First-principles data

AuCdSn2 (P-3m1) / PET-OMAD-S (machine-learned potential) / total energy minus that of the P-6m2 configuration in which 50% of pairs are unlike -34.95 meV atom⁻¹